DFT results

ordered Ta0.5Nb0.5(010) slab [Cmmm, no. 65], d_slab = 4.6 Å / DFT (PBEsol) / mean nearest-neighbour (NN) spacing: 2.688 Å / vertical distance between the film's topmost and bottommost nuclei: 2.154 Å / minimum atomic pair distance r_min: 2.672 Å
W2MoSi6(001) slab [C2/m, no. 12], d_slab = 8.9 Å / DFT (PBE) / mean nearest-neighbour (NN) spacing: 2.532 Å / vertical distance between the film's topmost and bottommost nuclei: 8.083 Å / minimum atomic pair distance r_min: 2.454 Å